Calculated properties

With r2SCAN, we obtain for Sc3SnN in #221 an average QTAIM atomic volume of Sc of 11.7 Å^3, an average QTAIM atomic volume of Sn of 38.1 Å^3 and an average QTAIM atomic volume of N of 14.7 Å^3.

Calculations on Tl2AgAlF6 in #225 with r2SCAN yield an average QTAIM atomic volume of Tl of 26.4 Å^3, an average QTAIM atomic volume of Ag of 17.9 Å^3, an average QTAIM atomic volume of Al of 3.0 Å^3 and an average QTAIM atomic volume of F of 13.2 Å^3.

Calculations on TiTa6W2 in #12 with r2SCAN yield an average QTAIM atomic volume of Ti of 10.9 Å^3, an average QTAIM atomic volume of Ta of 17.4 Å^3 and an average QTAIM atomic volume of W of 20.8 Å^3.

With r2SCAN, we obtain for Ba2IrO4 in #139 an average QTAIM atomic volume of Ba of 22.6 Å^3, an average QTAIM atomic volume of Ir of 11.8 Å^3 and an average QTAIM atomic volume of O of 12.6 Å^3.

With r²SCAN+U, we obtain for V4O5(PO4)2 in P1 an average QTAIM atomic volume of V of 7.2 Å^3, an average QTAIM atomic volume of P of 2.8 Å^3 and an average QTAIM atomic volume of O of 12.8 Å^3.

With r²SCAN+U+rVV10, we obtain for MnHBr4 in #2 an average QTAIM atomic volume of Mn of 10.9 Å^3, an average QTAIM atomic volume of H of 4.2 Å^3 and an average QTAIM atomic volume of Br of 34.1 Å^3.

Calculations on NbMo in #74 with r2SCAN yield an average QTAIM atomic volume of Nb of 15.5 Å^3 and an average QTAIM atomic volume of Mo of 17.9 Å^3.

With r2SCAN, we obtain for Y2PdPt in P21/m an average QTAIM atomic volume of Y of 15.6 Å^3, an average QTAIM atomic volume of Pd of 27.1 Å^3 and an average QTAIM atomic volume of Pt of 30.4 Å^3.

With r2SCAN, we obtain for La3NiGaS7 in #173 an average QTAIM atomic volume of La of 20.7 Å^3, an average QTAIM atomic volume of Ni of 10.7 Å^3, an average QTAIM atomic volume of Ga of 11.8 Å^3 and an average QTAIM atomic volume of S of 26.9 Å^3.

Calculations on K4BaP2S8 in #72 with r²SCAN+rVV10 yield an average QTAIM atomic volume of K of 21.8 Å^3, an average QTAIM atomic volume of Ba of 26.0 Å^3, an average QTAIM atomic volume of P of 10.0 Å^3 and an average QTAIM atomic volume of S of 32.9 Å^3.

Calculations on La2MgCo2 in #127 with r2SCAN yield an average QTAIM atomic volume of La of 25.1 Å^3, an average QTAIM atomic volume of Mg of 18.2 Å^3 and an average QTAIM atomic volume of Co of 25.7 Å^3.

With r²SCAN+U+rVV10, we obtain for Rb2KWCl8 in P-1 an average QTAIM atomic volume of Rb of 27.6 Å^3, an average QTAIM atomic volume of K of 23.1 Å^3, an average QTAIM atomic volume of W of 11.7 Å^3 and an average QTAIM atomic volume of Cl of 32.1 Å^3.

With r²SCAN+rVV10, we obtain for C2H10MgN8O4 in #14 an average QTAIM atomic volume of Mg of 4.7 Å^3, an average QTAIM atomic volume of C of 8.3 Å^3, an average QTAIM atomic volume of O of 17.8 Å^3, an average QTAIM atomic volume of N of 12.7 Å^3 and an average QTAIM atomic volume of H of 2.6 Å^3.

With r²SCAN+rVV10, we obtain for RbTlAu2S2 in Amm2 an average QTAIM atomic volume of Rb of 25.6 Å^3, an average QTAIM atomic volume of Tl of 30.0 Å^3, an average QTAIM atomic volume of Au of 27.8 Å^3 and an average QTAIM atomic volume of S of 27.0 Å^3.

With r2SCAN, we obtain for Na3BeAlSi2O8 in #18 an average QTAIM atomic volume of Na of 8.5 Å^3, an average QTAIM atomic volume of Be of 1.4 Å^3, an average QTAIM atomic volume of Al of 3.5 Å^3, an average QTAIM atomic volume of Si of 2.8 Å^3 and an average QTAIM atomic volume of O of 17.7 Å^3.

With r2SCAN, we obtain for Au3Ge2 in #63 an average QTAIM atomic volume of Au of 20.8 Å^3 and an average QTAIM atomic volume of Ge of 16.3 Å^3.

With r2SCAN, we obtain for Eu7Au3 in #186 an average QTAIM atomic volume of Eu of 29.5 Å^3 and an average QTAIM atomic volume of Au of 41.0 Å^3.

With r2SCAN, we obtain for Fe3Al in #166 an average QTAIM atomic volume of Fe of 13.2 Å^3 and an average QTAIM atomic volume of Al of 9.5 Å^3.

Calculations on Sc6AsP3S2 in #12 with r2SCAN yield an average QTAIM atomic volume of Sc of 10.7 Å^3, an average QTAIM atomic volume of As of 28.6 Å^3, an average QTAIM atomic volume of P of 26.9 Å^3 and an average QTAIM atomic volume of S of 25.8 Å^3.

Calculations on Th5AsS4 in #71 with r2SCAN yield an average QTAIM atomic volume of Th of 23.2 Å^3, an average QTAIM atomic volume of As of 28.4 Å^3 and an average QTAIM atomic volume of S of 24.4 Å^3.

Calculations on K3AcAs2S8 in #15 with r²SCAN+rVV10 yield an average QTAIM atomic volume of K of 21.9 Å^3, an average QTAIM atomic volume of Ac of 23.8 Å^3, an average QTAIM atomic volume of As of 14.1 Å^3 and an average QTAIM atomic volume of S of 33.8 Å^3.

With r2SCAN, we obtain for Cs2Pd(N3)4 in #14 an average QTAIM atomic volume of Cs of 37.9 Å^3, an average QTAIM atomic volume of Pd of 20.9 Å^3 and an average QTAIM atomic volume of N of 15.0 Å^3.

With r2SCAN, we obtain for Sc3CSb in #65 an average QTAIM atomic volume of Sc of 12.5 Å^3, an average QTAIM atomic volume of C of 17.7 Å^3 and an average QTAIM atomic volume of Sb of 39.1 Å^3.

With r2SCAN, we obtain for Ca4AgZn3 in #25 an average QTAIM atomic volume of Ca of 16.8 Å^3, an average QTAIM atomic volume of Ag of 38.2 Å^3 and an average QTAIM atomic volume of Zn of 35.2 Å^3.

Calculations on SrYCu2 in #38 with r2SCAN yield an average QTAIM atomic volume of Sr of 21.5 Å^3, an average QTAIM atomic volume of Y of 22.8 Å^3 and an average QTAIM atomic volume of Cu of 28.3 Å^3.

With r2SCAN, we obtain for TiNiZn in #189 an average QTAIM atomic volume of Ti of 10.3 Å^3, an average QTAIM atomic volume of Ni of 15.5 Å^3 and an average QTAIM atomic volume of Zn of 14.3 Å^3.

With r²SCAN+rVV10, we obtain for Ba5ScSe6 in #12 an average QTAIM atomic volume of Ba of 28.3 Å^3, an average QTAIM atomic volume of Sc of 12.6 Å^3 and an average QTAIM atomic volume of Se of 39.4 Å^3.

With r²SCAN+rVV10, we obtain for CaSnP in #129 an average QTAIM atomic volume of Ca of 14.2 Å^3, an average QTAIM atomic volume of Sn of 27.9 Å^3 and an average QTAIM atomic volume of P of 33.9 Å^3.

With r²SCAN+rVV10, we obtain for C11H13BrN2O2S2 in #2 an average QTAIM atomic volume of C of 9.6 Å^3, an average QTAIM atomic volume of H of 6.0 Å^3, an average QTAIM atomic volume of O of 13.8 Å^3, an average QTAIM atomic volume of N of 13.2 Å^3, an average QTAIM atomic volume of S of 27.7 Å^3 and an average QTAIM atomic volume of Br of 34.2 Å^3.

With r2SCAN, we obtain for LiPrGe2 in #62 an average QTAIM atomic volume of Li of 3.6 Å^3, an average QTAIM atomic volume of Pr of 22.6 Å^3 and an average QTAIM atomic volume of Ge of 28.9 Å^3.

Calculations on NaBr7 in #2 with r²SCAN+rVV10 yield an average QTAIM atomic volume of Na of 10.0 Å^3 and an average QTAIM atomic volume of Br of 34.7 Å^3.

With r²SCAN+U, we obtain for AmV(PO4)2 in #12 an average QTAIM atomic volume of Am of 18.3 Å^3, an average QTAIM atomic volume of V of 8.0 Å^3, an average QTAIM atomic volume of P of 2.8 Å^3 and an average QTAIM atomic volume of O of 14.4 Å^3.